DFT results

r2SCAN with HSE06 band edges predicts that Gd on Ga's site in GaVO4 [Cmcm] (in the growth that favours it most) has a formation energy ΔE_f with the Fermi level at the center of the bandgap of 1.66 eV.
r2SCAN with HSE06 band edges gives substitutional tungsten on the antimony site (WSb) in AgGeSbO5 [C2/c] (in the growth that favours it most) (remark: further charges may be stable) a formation energy ΔE_f with the Fermi level at the center of the bandgap of 0.36 eV.
r2SCAN with HSE06 band edges gives a gallium interstitial (Ga_{i}) in Ca5Ga6O14 [Cmc21] (in the growth that favours it most) (remark: further charges may be stable) a formation energy ΔE_f with the Fermi level at the center of the bandgap of 0.65 eV.
r2SCAN with HSE06 band edges predicts that substitutional niobium on the zirconium site (NbZr) in SrZr(PO4)2 [P-1] (in the growth that favours it most) has a formation energy ΔE_f with the Fermi level at the center of the bandgap of 0.04 eV.
r2SCAN with HSE06 band edges predicts that substitutional lanthanum on the barium site (LaBa) in Ba2BiSbO6 [R-3] (in the growth that favours it most) has a formation energy ΔE_f with the Fermi level at the center of the bandgap of 0.79 eV.
r2SCAN with HSE06 band edges gives substitutional tantalum on the niobium site (TaNb) in Wadsley–Roth Nb9O21(PO4) [I-4] (site 2a at 0 0 0, in the growth that favours it most) (remark: By its imaginary polar vibration the perfect crystal would distort at 0 K, and these numbers are for the undistorted form) a formation energy ΔE_f with the Fermi level at the center of the bandgap of -0.10 eV.
r2SCAN with HSE06 band edges predicts that substitutional chromium on the titanium site (CrTi) in TiGeO4 [P21/c] (in the growth that favours it most) has a formation energy ΔE_f with the Fermi level at the center of the bandgap of 0.06 eV.
r2SCAN with HSE06 band edges predicts that substitutional chlorine on the oxygen site (ClO) in Li3NbO4 [P2/c] (site 4g at 0.26 0.14 0.02, in the growth that favours it most) (remark: further charges may be stable) has a formation energy ΔE_f with the Fermi level at the center of the bandgap of 0.61 eV.